Simulation summary

According to r²SCAN+SOC, Ba2SrCa [P4mm] has a density of electronic states g(E) within roughly 0.4 eV on either side of the Fermi level of 1.322 states/eV per atom.

At the HISS level, Ga substituting for Zn (4-fold site) in Ba2Zn3In2 [C2/m] (1 in 12) shows a density of electronic states g(E) within roughly 0.4 eV on either side of the Fermi level of 0.562 states/eV per atom.